[transition-state theory on r²SCAN+rVV10 (no better than guessing on published processes)] clean W(110) vs. SiOCH modelled as methylated a-SiO₂ with 2.8 Si-CH₃/nm² and 1.4 OH/nm², initial uptake of tetrakis(dimethylamido)hafnium after the inhibitor 3-hexyne (100 Pa; a full layer wherever it stays), precursor at 10 Pa (remark: this method missed its lab check on sticking probabilities; first steps on ideal surfaces, not a film's selectivity; one patch of a glass that a learned potential made; the slab may have a lower form; this approach missed its lab check on selectivity; uptake on SiOCH may be too high; uptake on W(110) is rough): log10 of the uptake selectivity for W(110) over SiOCH (ratio of rates) at 150 °C = -22.1, log10 of the uptake selectivity for W(110) over SiOCH (ratio of rates) at 250 °C = -19.9, log10 of the uptake selectivity for W(110) over SiOCH (ratio of rates) at 350 °C = -18.4